r2SCAN run on In2Ca3As4 (space group C2/m) finished: V/N = 28.1 Å³ per atom
PBEsol run on Bi2La2O4TeSe (space group Pm) finished: V/N = 21.6 Å³ per atom
BEEF-vdW run on uranyl fluoride (UO2F2), H_F center in a sheet, substituted fraction x = 1/14 finished: E_vac − E_VBM = 9.32 eV
SCAN+rVV10 run on PtSn2S2Se4 (space group P3m1), neutral V_S center (next to 3 Sn), 36-atom supercell, referenced to the pure elements (remark: doubtful: it includes the strain energy of another functional's geometry) finished: formation energy E_f = 1.76 eV
PBEsol run on NiPtCo5Fe5 (space group Imm2), neutral V_Fe center (site 4 of 5), 24-atom supercell, referenced to the pure elements finished: formation energy E_f = 1.84 eV
PET-OMAD-S (machine-learned potential) run on CaGe2O5 (space group P-1), Ba substituting for Ca, 1 in 4 finished: energy of substitution = 1.16 eV
PBEsol+DMFT run on TiCrIrZn (space group F-43m), (110) surface, 8.5 Å film finished: maximum PM-phase persistent d-shell moment = 3.956 μB, maximum equal-time d-shell moment = 4.104 μB
r2SCAN run on RhFe7 (space group R-3m), neutral V_Fe center (next to 11 Fe and 3 Rh), 32-atom supercell, Fe-rich conditions finished: formation energy E_f = 1.99 eV
r²SCAN+rVV10 run on altaite (lead telluride), Pt_Pb center, substituted fraction x = 1/16 (remark: doubtful) finished: energy of substitution = 2.32 eV
LDA run on ordered Sn0.3125Ge0.5625Si0.125 (space group Cm), neutral Sn_Ge center (site 7 of 9), 48-atom supercell finished: DOS near E_F (about ±0.4 eV) = 0.082 states/eV per atom
SevenNet-l3i5 (machine-learned potential) run on Al5Ta4 (space group I4/mmm) finished: incompressibility = 152 GPa
PBEsol run on In11Ti5 (space group P4mm), Hg_In center (site 1 of 7), substituted fraction x = 1/22 finished: DOS near E_F (about ±0.4 eV) = 0.581 states/eV per atom
PBEsol run on Mg2Pd3As2 (space group C2/m) finished: DOS near E_F (about ±0.4 eV) = 0.375 states/eV per atom
HSE06 run on Rh4WMg3 (space group I4/mmm), (100) surface, 4.3 Å thick finished: workfunction = 3.99 eV
LDA run on NiIr2, (001) slab, slab thickness ca. 12 Å, Miller indices {110} in the underlying cubic lattice, Pd substitution at the outermost Ir positions finished: workfunction = 4.64 eV
r2SCAN run on CoMoGe4 (space group Pmc2_1), (010) surface, 16.1 Å thick (remark: doubtful: the cells may differ in a second way, such as a distortion that only some of them made, so their differences needn't come from the stated change) finished: specific surface energy = 1.92 J/m2